First-principles data

Co1 Fe1 Ni2 in No. 47, (001) in-plane biaxial strain of -2% by SevenNet-l3i5 (machine-learned potential) => energy relative to the unstrained cell 10.71 meV/atom, mean in-plane stress, positive in tension -7.904 GPa
ordered W0.5Mo0.5O3 in No. 103, (110) in-plane biaxial strain of -2% by PET-OMat-S (machine-learned potential) => energy relative to the unstrained cell 9.416 meV/atom, mean in-plane stress, positive in tension -5.947 GPa
C1 F1 K1 O3 Sr1 in No. 187, [0001] axis strained uniaxially by +0.75% by r2SCAN meta-GGA => energy relative to the unstrained cell 0.278 meV/atom, uniaxial stress, positive in tension 0.740 GPa
tetragonal dimolybdenum nitride, (001) in-plane biaxial strain of +1.5% by PET-OMAD-S (machine-learned potential) => energy relative to the unstrained cell 7.708 meV/atom, mean in-plane stress, positive in tension 6.994 GPa
titanium monosilicide (TiSi) in No. 65, shear strain of +2.25% between the [010] and [001] directions by PET-OMAD-S (machine-learned potential) => energy relative to the unstrained cell 0.704 meV/atom, shear stress 0.680 GPa
ordered CdTe0.5Se0.5 in No. 8, [010] axis strained uniaxially by +1.5% by bond-order (force field) => energy relative to the unstrained cell 1.107 meV/atom, uniaxial stress, positive in tension 0.758 GPa
CCTO (CaCu3Ti4O12) in No. 204, (111) in-plane biaxial strain of -1.5% by PET-OMat-S (machine-learned potential) => energy relative to the unstrained cell 5.172 meV/atom, mean in-plane stress, positive in tension -5.431 GPa
ordered AlP0.5Sb0.5 in No. 156, [11-20] axis strained uniaxially by -1% by CHGNet 0.3.0 (machine-learned potential) => energy relative to the unstrained cell 0.399 meV/atom, uniaxial stress, positive in tension -0.434 GPa
Nb1 O5 Ta1 in No. 31, (001) in-plane biaxial strain of +1.5% by DFT (PBEsol) => energy relative to the unstrained cell 5.098 meV/atom, mean in-plane stress, positive in tension 4.054 GPa
Sb2Te3, sheet, +0.5% biaxial strain in its plane by PET-MAD-S 1.6 (machine-learned potential) => energy relative to the unstrained cell 0.325 meV/atom, mean in-plane stress, positive in tension 0.326 N/m
Te2GeO6 in P21/c, +2% uniaxial strain along [001] by DFT (PBEsol) => energy relative to the unstrained cell 0.516 meV/atom, uniaxial stress, positive in tension 0.682 GPa
ordered Sn0.5Si0.5O2 in No. 22, (001) in-plane biaxial strain of -3% by rigid-ion Morse (force field) => energy relative to the unstrained cell 7.387 meV/atom, mean in-plane stress, positive in tension -2.184 GPa
Hf1 S1 Te1, 2D slab, biaxially strained in plane by +2.4% by DFT (PBEsol) => energy relative to the unstrained cell 9.625 meV/atom, mean in-plane stress, positive in tension 1.654 N/m
Zn2SnO4 in Pbam, +1% biaxial strain in the (001) plane, other dimensions held by r2SCAN meta-GGA => energy relative to the unstrained cell 2.471 meV/atom, mean in-plane stress, positive in tension 3.619 GPa
ordered W0.5Mo0.5Si2 in No. 3, (010) in-plane biaxial strain of +0.8% by SevenNet-0 (machine-learned potential) => energy relative to the unstrained cell 1.214 meV/atom, mean in-plane stress, positive in tension 1.813 GPa
O5 Ti1 W1 in No. 9, (100) in-plane biaxial strain of +0.8% by PET-MAD-S 1.6 (machine-learned potential) => energy relative to the unstrained cell 1.014 meV/atom, mean in-plane stress, positive in tension 1.760 GPa
anatase TiO2 in I41/amd, -1.5% biaxial strain in the (001) plane by DFT (PBEsol) => energy relative to the unstrained cell 4.507 meV/atom, mean in-plane stress, positive in tension -4.075 GPa
TiPt2CoSi4 in Pm, -1.5% uniaxial strain along [010] by MACE-MPA-0 (machine-learned potential) => energy relative to the unstrained cell 0.788 meV/atom, uniaxial stress, positive in tension -1.156 GPa
GeSiO4 in P-421m, +2.4% biaxial strain in the (001) plane by PET-OMat-S (machine-learned potential) => energy relative to the unstrained cell 10.32 meV/atom, mean in-plane stress, positive in tension 7.333 GPa
Sn2Si3Ge5 in I-4m2, +1.2% biaxial strain in the (001) plane by DFT (PBEsol) (remark: doubtful) => energy relative to the unstrained cell 2.379 meV/atom
ordered AlSe0.5S0.5 in No. 156, (0001) in-plane biaxial strain of +1.6% by DFT-LDA => energy relative to the unstrained cell 4.054 meV/atom, mean in-plane stress, positive in tension 1.936 GPa
O6 Si2 Sn1 in No. 21, uniaxial [010] strain of +3%, laterally clamped by rigid-ion Morse (force field) => energy relative to the unstrained cell 6.546 meV/atom, uniaxial stress, positive in tension 4.210 GPa
Te5 Tl2 in No. 87, (110) in-plane biaxial strain of -0.8% by DFT (PBEsol) => energy relative to the unstrained cell 0.784 meV/atom, mean in-plane stress, positive in tension -0.407 GPa
ordered Ge0.75Si0.25 in No. 156, +2.4% (0001) biaxial strain, out-of-plane dimension fixed by Tersoff (force field) => energy relative to the unstrained cell 15.57 meV/atom, mean in-plane stress, positive in tension 4.474 GPa
ordered Sc0.75In0.125Al0.125N in No. 47, [100] axis strained uniaxially by -0.75% by PET-OMat-S+D3(BJ) (machine-learned potential) => energy relative to the unstrained cell 0.777 meV/atom, uniaxial stress, positive in tension -2.959 GPa
Sn2Ge3 in Cm, +0.75% biaxial strain in the (001) plane by GFN1-xTB (tight binding) => energy relative to the unstrained cell 0.946 meV/atom, mean in-plane stress, positive in tension 0.699 GPa
tungsten disulphide (WS2) in No. 194, (0001) in-plane biaxial strain of +4.5% by PBE+D3(BJ) => energy relative to the unstrained cell 60.41 meV/atom, mean in-plane stress, positive in tension 11.59 GPa
dibarium silicide (Ba2Si) in No. 225, (001) in-plane biaxial strain of -0.75% by rSCAN => energy relative to the unstrained cell 0.875 meV/atom, mean in-plane stress, positive in tension -0.431 GPa
ordered Si0.5Ge0.5 in No. 53, (001) in-plane biaxial strain of -3% by r2SCAN meta-GGA => energy relative to the unstrained cell 21.30 meV/atom, mean in-plane stress, positive in tension -5.452 GPa
Ge1 Sc2 Se1 Te3 in No. 44, [010] axis strained uniaxially by +0.8% by DFT (PBEsol) => energy relative to the unstrained cell 0.588 meV/atom, uniaxial stress, positive in tension 1.046 GPa
Bi1 Nd2 O2 in No. 139, (001) in-plane biaxial strain of -1% by SevenNet-l3i5 (machine-learned potential) => energy relative to the unstrained cell 2.268 meV/atom, mean in-plane stress, positive in tension -1.610 GPa
ordered Cd0.5Hg0.5Se0.5Te0.5 in No. 160, +3% (0001) biaxial strain, out-of-plane dimension fixed by DFT (PBE) => energy relative to the unstrained cell 15.15 meV/atom, mean in-plane stress, positive in tension 2.373 GPa